Crystal; Symmetry; Functional; Remark; net magnetic moment μ [μ_B/atom]
PrDyBiO4Cl; P4mm; DFT-HSE06; 4f moments left out; 0.0
Li₃O₈Ti₄; Cm; DFT-r2SCAN; the magnetic order is undecided; 0.0
InSnF6; R-3; DFT-r2SCAN; -; 0.0
In5GaPb4; P4/m; DFT-r2SCAN; -; 0.0
Au₆Ga₆Mg₄Rh; Im3̄m; DFT-PBEsol; -; 0.0
InAsTe; Pnma; rev-vdW-DF2; -; 0.0
ordered CdTe₀.₇₅Se₀.₂₅; Pmm2; r2SCAN+rVV10; -; 0.0
As₄Ga₂GeZn; I4̄2m; DFT-r2SCAN; -; 0.0
AgBrF₃HSr₃; Imm2; DFT-r2SCAN; -; 0.0
BeSiTe₄Zn; I4̄; DFT-HSE06; -; 0.0
Hf₅N₇Nb₂; P1̄; DFT-r2SCAN; -; 0.0
IrLiSbSc; F4̄3m; DFT-r2SCAN; -; 0.0
BeO₄Te; I4̄; DFT-HSE06; -; 0.0
(NO2)SbF6; Cmmm; rev-vdW-DF2; -; 0.0
CaGe₂Li₄Sn₂Te₇; C2/m; r2SCANh; -; 0.0
Cs4Be2SnGeTe8; F222; r2SCAN+rVV10; -; 0.0
Sr3Nb3Mo4S14F3; P1; DFT-r2SCAN; -; 0.0
BeF₅Lu; Pnma; PBE0; -; 0.0
MgNa₂Si; P4/nmm; HSE06+D3; -; 0.0
HRe₃; R3̄c; revTPSS; -; 0.0
GaN₆P₃; Fdd2; DFT-r2SCAN; -; 0.0
Be₂NiSiY₂; Pmm2; DFT-r2SCAN; -; 0.0
LiZrSe2; I41/amd; DFT-r2SCAN; -; 0.0
Ir₃MgRu₂; Pmn2₁; DFT-r2SCAN; -; 0.0
Ba₂Ir₂O₉Sr; P6₃/mmc; DFT-HSE06; the magnetic order is undecided; 0.0
BaO; P63/mmc; DFT-HSE06; -; 0.0
As₂C₃Zr₅; R3̄m; DFT-r2SCAN; -; 0.0
CaNi₂O₄; Pnma; r2SCAN+U; -; 0.3
GeK₂S₄Zn; I4̄2m; DFT-HSE06; -; 0.0
Ca₂CrHf₄O₂₄Si₃V₂; C2; DFT-r2SCAN; -; 0.0
CaO₄Ta₂; Pnnm; DFT-HSE06; -; 0.0
MgY₃; R3̄m; DFT-r2SCAN; the magnetic order is undecided; 0.5